[DFT (PBEsol)] hexagonal MgCu5 (P-62m) (remark: without LO-TO splitting): maximum zone-center phonon frequency (no LO-TO splitting) = 314 cm^-1
[PET-OMat-S (machine-learned potential)] SnGe2SiS8 (P-4): modulus of rigidity (Hill average) = 14.13 GPa, Young's modulus (Voigt–Reuss–Hill average) = 33.37 GPa, elastic modulus C11 = 33.59 GPa, elastic modulus C12 = -0.86 GPa, elastic modulus C13 = 15.74 GPa, elastic modulus C33 = 38.47 GPa